crystal	system	method	remark	d(S–O) [Å]	adsorbate–surface S–Ti bond length [Å]	height z (z = 0 at the top heavy atom of the adsorbate-free surface) [Å]
clean TiN(100) slab	S atom (in OS; bonded to O, and to Ti of the surface) of reacted SOCl2 (split into OS (on Ti) and 2 × Cl (on Ti)), coverage 0.86 per nm²	r2SCAN+rVV10	other products may be lower	1.64	2.41	2.3